We ran DFT-r2SCAN on CaYMgZn (F-43m) and found that its density of states at the Fermi level is 0.74 per eV per atom.